When a (100) slab of orthorhombic AcScS3 (Pnma, No. 62) (slab: large) is calculated with the study of adsorption in HSE06 (starting from r2SCAN+rVV10's structures), the HSE06 adsorption energy of CO is -0.42 eV.